{"formula": "K2Ca2IrO6", "sg": "C2/m", "xc": "DFT (r2SCAN)", "average on-site plus induced spin moment μs per Ir [Bohr magnetons]": 3}
{"formula": "CrCoNi2", "sg": "Pmmn", "xc": "DFT (r2SCAN)", "heat of formation [eV/atom]": 0.08}
{"formula": "Sc2PtSi3", "sg": "Fmmm", "xc": "DFT (r2SCAN)", "unscreened Drude plasma energy [eV]": 3.32, "smallest eigenvalue of the unscreened plasma frequency tensor [eV]": 2.64, "solar absorptance at zero transmittance [%]": 50, "daylight transmittance of a 10 nm film [%]": 20, "average interband ε₂ between 800 and 2500 nm": 19}
{"formula": "ZrRhSi", "sg": "Pnma, no. 62", "xc": "DFT (r2SCAN)", "ε2^inter(3 eV)": 16, "ε2^inter(5 eV)": 9.7}
{"formula": "KPH4", "sg": "Cmcm, no. 63", "xc": "hybrid DFT (HSE06)", "calculated E_gap [eV]": 3.14}
{"formula": "PbCd2NpO6", "sg": "R3, no. 146", "xc": "DFT (r2SCAN)", "cell volume per atom [Å3/atom]": 15.1}
{"formula": "TlBa2(OH)7", "sg": "C2/c", "xc": "DFT (r2SCAN)", "Tl 6s orbital occupancy per atom": 0.8, "barycentre of the filled part of the Tl 6s band referenced to the valence band edge Ev [eV]": -5.20, "Tl 6p orbital occupancy per atom": 0.8, "barycentre of the filled part of the Tl 6p band referenced to the valence band edge Ev [eV]": -2.96, "Ba 5p orbital occupancy per atom": 5.9, "barycentre of the filled part of the Ba 5p band referenced to the valence band edge Ev [eV]": -10.13}
{"formula": "WPd12Ga3", "sg": "P4/mmm", "xc": "DFT (r2SCAN)", "ε2^inter(0.5 eV)": 52, "ε2^inter(0.75 eV)": 48, "ε2^inter(1 eV)": 45, "ε2^inter(1.25 eV)": 45, "ε2^inter(1.5 eV)": 43, "ε2^inter(2 eV)": 33}
{"formula": "LaNiIrGe2", "sg": "P4/nmm", "xc": "DFT (r2SCAN)", "mean La Bader volume [Å^3]": 20.2, "mean Ni Bader volume [Å^3]": 14.8, "mean Ir Bader volume [Å^3]": 20.6, "mean Ge Bader volume [Å^3]": 16.4}
{"formula": "FrRbVS3", "sg": "C2/m", "xc": "r2SCAN+rVV10", "principal component of the electric field gradient at the francium site [×10²¹ V/m²]": 4.37, "η of the EFG at Fr": 0.10, "principal component of the electric field gradient at the rubidium site [×10²¹ V/m²]": -2.13, "η of the EFG at Rb": 0.62, "magnitude of CQ(Rb) [MHz]": 6.89, "frequency of the uppermost Rb NQR line [MHz]": 3.66}
{"formula": "La2NiPtO6", "sg": "C2/m", "xc": "r2SCAN+U", "pressure coefficient of the band gap dE_g/dP [meV/GPa]": 13.1, "calculated volumetric deformation potential of the energy gap [eV]": -2.20, "calculated volume deformation potential of the minimum direct band gap [eV]": -3.46, "logarithmic volume derivative of the magnetic moment": 0.09, "bulk modulus under hydrostatic loading [GPa]": 168}
{"formula": "MnAl2", "sg": "C2/c", "xc": "DFT (r2SCAN)", "principal component of the electric field gradient at the manganese site [×10²¹ V/m²]": -2.48, "η of the EFG at Mn": 0.04, "magnitude of CQ(Mn) [MHz]": 19.8, "frequency of the uppermost Mn NQR line [MHz]": 5.94}